Simulation summary

1. Cu$_7$Ge (No. 225): HSE06 DOS within ~0.2 eV of E$_F$ 0.234 states/eV per atom, Hill shear modulus 53.95 GPa, isotropic Young's modulus in the Voigt–Reuss–Hill (VRH) scheme 141.9 GPa, stiffness matrix element C11 164.9 GPa, stiffness matrix element C12 109.5 GPa, stiffness matrix element C44 84.09 GPa
2. AgPt$_2$ (No. 139): SCAN+rVV10 DOS within ~0.2 eV of E$_F$ 1.092 states/eV per atom, Fermi-surface average of v$_F$ 3.591 10⁵ m/s
3. Cu$_2$MgY (No. 225): PBEsol DOS within ~0.2 eV of E$_F$ 0.793 states/eV per atom, Fermi-surface average of v$_F$ 4.482 10⁵ m/s, Hill shear modulus 24.94 GPa, isotropic Young's modulus in the Voigt–Reuss–Hill (VRH) scheme 67.61 GPa, stiffness matrix element C11 110.4 GPa, stiffness matrix element C12 61.50 GPa
4. CoSi (cobalt monosilicide) (No. 12), fixed PtSi cell: r2SCAN DOS within ~0.2 eV of E$_F$ 0.738 states/eV per atom, Fermi-surface average of v$_F$ 3.693 10⁵ m/s
5. TiFeCoSi (F-43m), on the lattice of CrFeCoSi: vdW-DF-cx DOS within ~0.2 eV of E$_F$ 0.523 states/eV per atom, Fermi-surface average of v$_F$ 2.117 10⁵ m/s, electron spin polarization in an energy window around E$_F$ 83.43 %, largest atomic spin magnetic moment 0.559 μ_B
6. Au$_2$GaMn (No. 225), +2.4% [110] uniaxial strain: BLYP DOS within ~0.2 eV of E$_F$ 0.421 states/eV per atom, Fermi-surface average of v$_F$ 7.536 10⁵ m/s, electron spin polarization in an energy window around E$_F$ -18.03 %, largest atomic spin magnetic moment 3.974 μ_B
7. AlCuNi$_2$ (No. 123): PBEsol DOS within ~0.2 eV of E$_F$ 0.259 states/eV per atom, Fermi-surface average of v$_F$ 4.478 10⁵ m/s, Hill shear modulus 91.38 GPa, isotropic Young's modulus in the Voigt–Reuss–Hill (VRH) scheme 236.1 GPa, stiffness matrix element C11 277.3 GPa, stiffness matrix element C12 126.5 GPa
8. Ga$_2$GeMg (No. 123): PBEsol DOS within ~0.2 eV of E$_F$ 0.424 states/eV per atom, Hill shear modulus 10.05 GPa, isotropic Young's modulus in the Voigt–Reuss–Hill (VRH) scheme 28.56 GPa, stiffness matrix element C11 68.50 GPa, stiffness matrix element C12 52.79 GPa, stiffness matrix element C13 57.92 GPa
9. HfPtNi2 (P4/mmm), on the lattice of HfPtPd2: MS2 DOS within ~0.2 eV of E$_F$ 0.277 states/eV per atom, Fermi-surface average of v$_F$ 2.466 10⁵ m/s, largest atomic spin magnetic moment 0.000 μ_B
10. IrB2 (P63/mmc): LDA DOS within ~0.2 eV of E$_F$ 0.391 states/eV per atom
11. AlNb$_4$Ru$_3$ (No. 123): HISS DOS within ~0.2 eV of E$_F$ 0.456 states/eV per atom
12. AgCoGaZn (No. 216): PBEsol+SOC DOS within ~0.2 eV of E$_F$ 0.642 states/eV per atom, largest atomic spin magnetic moment 0.608 μ_B, magnitude of the largest atomic orbital magnetic moment 0.063 μ_B